Crystal	Space group	Method	E_f [eV per atom]
HoRh2	Fd-3m, #227	r2SCAN	-0.82
MnTi2GeO6	R-3, #148	r²SCAN+U	-2.65
(SCl3)(ICl4)	P1, #1	HSE06+D3	-0.27
Fe3Si4O12	P1, #1	r²SCAN+U+rVV10	-2.52
Mn3TiTe4	P-43m, #215	r2SCAN	-0.54
NaAgF2	P3m1, #156	r2SCAN	-2.02
Zn3TiO5	P6_3/mmc, #194	r2SCAN	-2.06
GeTaO4	C2/c, #15	r2SCAN	-2.43